Si(001)-(2×1):H surface, band of the symmetric B-H stretch of BH2 bonded to two Si (one mode per cell) at the reacting site after the step BH3(g) + H* → BH2* + H2(g) (at a surface Si atom), 2.4 nm² supercell
functional: rev-vdW-DF2
remark: not checked against measurements; the product may have lower forms
IR intensity per cell with the field normal to the surface: 13 km/mol

β-Si₃N₄(0001) surface terminated with 6.0 NH₂ and 6.0 NH per nm², band of the symmetric N-H stretch of weakly hydrogen-bonded NH2 bonded to Si (one mode per cell) at the reacting site after the step N-H* + SiH3(NiPr2) → N-SiH3* + HNiPr2, 1.5 nm² supercell
functional: PBEsol
remark: not checked against measurements; the product may have lower forms; rough, from few k-points
IIR per cell (in-plane, x + y): 250 km/mol